Simulation summary

formula; space group; system; functional; remark; result
clean m-ZrO2(-111); -; intact adsorbed H2O, coverage = 0.75/nm2; r2SCAN on r2SCAN+rVV10 geometries; at best metastable, as a reacted form is lower; E_vac(with adsorbate) − E_vac(without adsorbate) -0.19 eV
ZrHfO4; Pc; Si-vacancy pair (Si(Hf)–V(O)), O site, CN = 2 Hf + 1 Zr, ⟨d⟩ = 2.11 Å, M = 0 μB (q = +2) and 1 μB (q = +1); r2SCAN; "one charge is never the lowest (negative U); the host also self-traps holes; such barriers missed their lab check, and real ones can be far lower"; height of the crossing point above the initial-state minimum in the configuration coordinate diagram, hole capture at q = +1 1.24 eV
elementary step RuCl2(CO)3* → RuCl2(CO)2* + CO* over Ru(0001) in the presence of 3.9 preadsorbed CH3 species per nm²; -; surface cell area 1.02 nm²; r2SCAN+rVV10//rev-vdW-DF2; the same calculation in rev-vdW-DF2 missed its lab check on clean surfaces' barriers; "transition-state energy relative to the gas-phase reactant -4.66 eV; change in transition-state energy from the clean surface, with both energies relative to the gas 0.57 eV"
TiSi; Pnma; interstitial I, alternative low-energy site, I kicks out a host Si atom and occupies its site, coordinated by 7 Ti and 3 Si, 0.24 Å from the nearest ideal Si position, with host Si displaced off-lattice; r2SCAN; -; "Bader charge on I -1.02 e; I Bader volume 23.6 Å3"
amorphous HfO2 bearing 6.7 OH groups per square nanometer; -; "Hf atom (in C6H16HfN2; bonded to 2 N, and to 3 O of the surface) of the adsorbed product of the step O-H* + O-Hf(NEtMe)3* → (O)2Hf(NEtMe)2* + HNEtMe (earlier: Hf(NEtMe)4 binds at O-H and loses NEtMe as HNEtMe), coverage = 0.84/nm2"; PBEsol ΔSCF on r2SCAN+rVV10 geometries; "its lab check passed, but had no case like this; one small patch, and a learned potential made the glass; its calibration, in a metal, may not carry over; the product may have lower forms; less sure for a transition metal in a compound"; EB(Hf 4f7/2) (adsorbate-free surface E_vac = 0, calibrated to one experimental line) 19.83 eV
amorphous Al2O3 bearing 7.2 OH groups per square nanometer; -; "C atom (in a molecule with no bond to the surface; bonded to 3 H and Hf; one of 2 alike) of intact adsorbed HfCp2Me2, coverage = 0.90/nm2"; PBEsol ΔSCF on r2SCAN+rVV10 geometries; "not checked against measurements; one small patch, and a learned potential made the glass; the surface is metastable, as it has a lower form"; core-level C 1s binding-energy shift (relative to C bonded to 3 H and Hf in gaseous HfCp2Me2) -0.67 eV
Al(CH3CH(CH2)CH3)2(dmap) adsorbed on Al-terminated Ni2Al3(10-11); -; dmap: 1-dimethylamino-2-propoxide; detailed balance with unit sticking on r2SCAN+rVV10//rev-vdW-DF2; the same calculation in rev-vdW-DF2 missed its lab check on binding energies; "log10(kd/s⁻¹) for desorption at 200 °C -1.9; log10(kd/s⁻¹) for desorption at 300 °C 1.8; log10(kd/s⁻¹) for desorption at 400 °C 4.4"
decomposition of chemisorbed or physisorbed SiH2F2 to surface-bound SiHF2 and H on Si/Ti-terminated Ti5Si3(0001); -; -; r2SCAN+rVV10//rev-vdW-DF2; "not checked against measurements; run without spin, with rev-vdW-DF2's change with spin added; the program warned about an electronic state"; reaction energy with each species adsorbed separately -0.87 eV
AlN; P63mc; cleavage through a sheet of Ca on Al sites in the (10-10) plane, wurtzite structure, 1.62 Ca per nm² or 1 per 4 primitive cells of the plane, neutral cell, cut between atomic planes 1.79 Å apart, with Al and N outermost on both sides; PBEsol on rescaled r2SCAN geometries; not checked against measurements; "change in unrelaxed cleavage energy per Ca atom with respect to the pristine crystal -2.03 eV; maximum traction under rigid separation (estimated at the r2SCAN peak-traction opening) 38.4 GPa; relative change in cohesive strength vs. the pure crystal (estimated at the r2SCAN peak-stress separation) -8.8 %"
am-In2O3; -; "In atom (with a share of the trapped electrons; neighbours O at 2.14, 2.22, 2.22 and 2.29 Å; nearest metal In at 3.04 Å; 1.91 Å from the defect) at an O vacancy (charge 0; the missing O was bonded to 4 In; nearest metals In at 1.9 Å, In at 2.0 Å, In at 2.4 Å, In at 2.5 Å and In at 3.6 Å)"; r2SCAN; "such values missed their lab check, which had only other elements; a learned potential made the glass; it may ionize in a larger cell"; "¹¹⁵In C_Q -252 MHz; EFG asymmetry parameter η 0.64"
the aqueous cleavage of the Sc-N bond of Sc(OH)F(H2O)-NHSc(OH)2(H2O) (a cluster model of ScN) by OH⁻; -; 3 further explicit waters, etchant at 1 mol/L, hydrolysis; r2SCAN-D4/SMD//B3LYP-D4; "this method missed its lab check; the metal has fewer neighbors than in many solids, so may react far more easily than its film; the metal may hold too few waters; ωB97M-V's barriers on metals are below measured ones; forms with a further bridge, which can be much lower, were left out"; "Gibbs free energy barrier at 25 °C (largest rise from the reactants or any preceding minimum) 42.6 kJ/mol; log10(k_Eyring/s⁻¹) per bond at 25 °C with 1 mol/L etchant 5.3"
anatase TiO2 co-doped with 1 La and 1 P on Ti sites per 16 formula units; -; most stable arrangement identified, cell fully relaxed at 0 GPa; r2SCAN+rVV10; "this method missed its lab check; the rutile cell is partly reconstructed; the rutile cell can't hold a distortion that may lower it; these methods wrongly put other TiO2 phases below rutile"; ΔE vs. rutile -6.2 meV per formula unit
reaction of WCl5 with HBr to form WBrCl4 and HCl in the gas phase; -; -; ωB97M-V//ωB97X-D3(BJ); "this method missed its lab check on activation energies; strong spin-orbit coupling is left out"; enthalpic barrier at 298 K from infinitely separated reactants along the doublet reaction path 11.6 kJ/mol
Cu; Fm-3m; ordered Te-for-Cu substitution (1 per 16 Cu sites), neutral Cu15Te cell of space group Im-3m, uniaxial tension along [110], other stress components relaxed; RPBE; "not checked against measurements; earlier instabilities weren't tested"; "tensile σ_ideal (first true-stress peak) 3.14 GPa; nominal tensile strain at the stress maximum 7.5 %; relative change in ideal tensile strength (ITS) compared with the undoped material -29.1 %"
amorphous InGaZnO_x (In/Ga/Zn molar ratio 2/3/1); -; "O atom (neighbours Ga at 1.96 Å (which has 5 O), Zn at 2.06 Å (5 O), In at 2.11 Å (5 O), In at 2.32 Å (5 O); 2.42 Å from the defect) at an O vacancy (charge +2; the missing O was bonded to 2 In, 1 Ga and 1 Zn; nearest metals In at 2.1 Å, Ga at 2.2 Å, In at 2.3 Å, Zn at 2.6 Å and In at 3.2 Å)"; HSE06 ΔSCF on r2SCAN geometries; "not checked against measurements; a learned potential made the glass; without the cell's charged background, about 0.2 eV higher per unit of positive charge"; O 1s binding energy relative to the average for oxygen in the defect-free film 0.59 eV
NbSi2; P6222; Mg on Si's site, rich limits set by the pure elements or spontaneous vacancies, ignoring other compounds; r2SCAN; not checked against measurements; "heat of solution of bulk magnesium at the Nb-rich limit 0.57 eV; heat of solution of bulk magnesium at the Si-rich limit 1.37 eV"
bcc W Σ5 (310)[001] symmetrical tilt grain boundary containing C; -; interstitial occupancy, solute areal density of 6.3×10¹⁴ cm⁻²; PBEsol + Landauer transport; "the same calculation in r2SCAN missed its lab check on pure metals' clean boundaries; the solute changed the boundary's structure; may not be converged"; "ΔγGB (specific resistance change from the clean GB) 1.05 fΩ m²; area-specific resistance 2.08 fΩ m²; 1 − T̄ (T̄ = mean electron transmission probability) 66.4 %; Landauer G/A 0.3190 ×10¹⁵ S/m²"
gas-phase addition Mo((CH3)3CN)2Cl2 + H2O → Mo((CH3)3CNH)((CH3)3CN)(OH)Cl2; -; -; r2SCAN-D4//ωB97X-D3(BJ); not checked against measurements; enthalpy of activation at 298 K (singlet pathway, from separated reactants) 31.9 kJ/mol
gaseous GeI4; -; name: germanium tetraiodide; binary-encounter-Bethe (BEB) theory on G0W0 levels//ωB97X-D3(BJ); not checked against measurements; "total electron ionization cross section at 10 eV 0.153 Å²; total electron ionization cross section at 12 eV 2.96 Å²; total electron ionization cross section at 15 eV 8.13 Å²; total electron ionization cross section at 20 eV 14.7 Å²; total electron ionization cross section at 30 eV 22.0 Å²; total electron ionization cross section at 50 eV 25.5 Å²"
solid Ru(C17H29)(C13H19) (C17H29 has SMILES CC(C)(C)c1cc(C(C)(C)C)[c-](C(C)(C)C)c1, C13H19 has SMILES C=C(C)[CH-]C1=CCC2CC1C2(C)C); -; molecular crystal, space group P212121, 4 formula units per primitive cell, hypothetical crystal structure derived from that of the Fe analogue; rev-vdW-DF2; "this method missed its lab check on differences between like compounds; this functional's sublimation energies depend on the pseudopotentials"; "electronic sublimation energy (no vibrational corrections) 142.3 kJ/mol; estimated sublimation enthalpy ΔH_sub at 298 K (static ΔE_sub − 2RT) 137.3 kJ/mol; static sublimation energy without molecular relaxation 145.4 kJ/mol; ΔE_intra (crystal conformation → relaxed gas-phase conformation) -3.2 kJ/mol"
Ti on the Ni sublattice at the Σ7 (321)[-111] symmetric tilt GB of CsCl-ordered NiAl; -; 0.92 nm² per solute atom; RPBE; not checked against measurements; Rice-Wang ΔW_sep per solute, no solute migration to a better surface site after cleavage (< 0 embrittling) 0.30 eV
stack of two WSSe monolayers with opposing dipoles (S-W-Se/Se-W-S) in the AbA BcB arrangement; -; strain: -4% biaxial, stacking order: bottom → top, anions: uppercase; r2SCAN+rVV10; not checked against measurements; "d_int (distance between the layers' facing atomic planes) 3.384 angstrom; electrostatic potential jump from the vacuum below to the vacuum above -21.6 mV; ω_shear (rigid layers) 13.3 cm^-1; rigid-layer breathing mode frequency 25.8 cm^-1; energy separation of the two uppermost valence bands at the K point 29 meV; average electrostatic potential at the top-layer atoms relative to the bottom-layer atoms -19.6 mV"
the aqueous cleavage of the Si-Si bond of SiH3-SiH3 (a cluster model of silicon) by HF; -; 1 further explicit water, etchant at 1 mol/L, direct path with no adduct; LC-ωPBE-D3(BJ)/SMD//B3LYP-D4; "this method missed its lab check; a structure keeps a stray imaginary mode"; "Gibbs free energy barrier at 25 °C (largest rise from the reactants or any preceding minimum) 157.1 kJ/mol; log10(k_Eyring/s⁻¹) per bond at 25 °C with 1 mol/L etchant -14.7"
β-Ga2O3; -; Zn-vacancy pair (Zn(Ga)–V(O)), charge 0, spin 1/2, on the O site with 3 Ga at a mean 1.91 Å and the Ga site with 6 O at a mean 2.00 Å, about C1 symmetry, nucleus: O with 4 Ga at 1.88 to 2.07 Å, 1.88 Å from the atom with the most spin; DD-PBE0 on HSE06 geometries; this charge is never the stable one; "¹⁷O isotropic hyperfine coupling constant -36.3 MHz; anisotropic part b of the ¹⁷O hyperfine interaction (A∥ = a_iso + 2b) -6.74 MHz; ¹⁷O quadrupole coupling constant -2.46 MHz; net spin within the atom's Voronoi cell 0.041 electrons"